Calculated properties

r2SCAN predicts that La4GeP (P4/mmm) has a volume of 30.7 Å³ per atom. PBEsol+U predicts that Fr2MnI5Cl (I4mm) has a largest spin moment on one atom of 4.054 μB. PBE0-1/3 predicts that ordered YSc0.5In0.5N2 (Pmm2) has a computed smallest direct gap of 3.233 eV. vdW-DF3-opt2 predicts that YScGe (P4/nmm) has a density of states within about 0.2 eV of the Fermi level of 1.055 states/eV per atom. HSE06 predicts that cristobalite-type GeO2 (P41212) has a lattice constant a of 5.091 Å, a lattice constant c of 7.227 Å and a density of 3.710 g/cm³. Experiment gives it a = 4.99, c = 7.06 Å (α-cristobalite type). Experiment gives GeO2 (phase not stated) a density of 4.25 g/cm³. PBEsol gives MgSbTe2Br (C2/m) a hole mass (harmonic mean over directions) of 0.443 m_e, a shear modulus (Hill average) of 15.08 GPa, a Young's modulus (Hill average) of 37.73 GPa, a Poisson's ratio (Hill average) of 0.251 and a longitudinal speed of sound in a polycrystal of 2.947 km/s. r2SCAN predicts that LaYCuZn (F-43m) has a lowest optical phonon at the zone centre (negative if imaginary) of 72.56 cm⁻¹. LDA gives CdGaSbSe (R3m) a volume of 27.4 Å³ per atom. HSE06 predicts that VWCN (Pm) has a computed band gap of 0.00 eV. PET-OMat-S (machine-learned potential) predicts that Sc2ZrGa (Pmmm) has a lowest optical phonon at the zone centre (negative if imaginary) of 114.1 cm⁻¹. r2SCAN gives CaTi2Pt2 (I4/mmm) a density of 8.699 g/cm³, a mean distance to the nearest neighbour of 2.711 Å, a lattice constant a of 4.372 Å, a lattice constant c of 10.51 Å and a mean distance from the Ti site to its 4 nearest neighbours of 2.549 Å. PBE0 predicts that GaAl4N2P3 (I-4m2) has a computed smallest direct gap of 1.259 eV.